compound, space group, functional, result
Y6Ge2TeSe3, No. 12, r2SCAN+rVV10, real part of the dielectric function at 633 nm 4.7; ε″(633 nm) 8.6
Ti4Mo2C3Sb3, No. 15, DFT-r2SCAN, titanium 3d density of states at the Fermi energy per eV per titanium atom 0.59; molybdenum 4d density of states at the Fermi energy per eV per molybdenum atom 0.83; carbon 2p density of states at the Fermi energy per eV per carbon atom 0.093; antimony 5s density of states at the Fermi energy per eV per antimony atom 0.019; antimony 5p density of states at the Fermi energy per eV per antimony atom 0.27
Sr2PdIrO6, C2/m, DFT-r2SCAN, n(Pd 4d) per atom summed over filled states 8.5; barycentre of the filled part of the Pd 4d band referenced to the valence band edge Ev -2.34 eV; n(Ir 5d) per atom summed over filled states 6.1; barycentre of the filled part of the Ir 5d band referenced to the valence band edge Ev -5.05 eV; n(O 2p) per atom summed over filled states 5.0; barycentre of the filled part of the O 2p band referenced to the valence band edge Ev -3.25 eV
ThPtAl, No. 189, DFT-r2SCAN, first-neighbor distance r(Pt–Al) 2.68 Å; first-neighbor distance r(Th–Pt) 3.02 Å
Ti4O5, I4/m, r2SCAN+U, elastic modulus c16 -41.5 GPa
BaWS4, P21/c, r2SCAN+rVV10, ΔEf -1.26 eV atom⁻¹
Zr2NiP, No. 11, DFT-r2SCAN, elastic modulus c44 109 GPa; elastic modulus c55 81.7 GPa; elastic modulus c66 99.1 GPa; elastic modulus c15 1.3 GPa; elastic modulus c25 1.8 GPa; elastic modulus c35 -12.0 GPa
SrZn4, No. 139, DFT-r2SCAN, volume 20.0 Å^3/atom